DFT results

ordered In0.5Ga0.5Se in #156, 2D sheet, 3 layers thick; DFT (LDA) (remark: doubtful); electron affinity (EA) 4.8 eV
Al6P5Sb in #5, (100) surface, film thickness 11.8 Å; PBEsol+D3(BJ); electron affinity (EA) 4.5 eV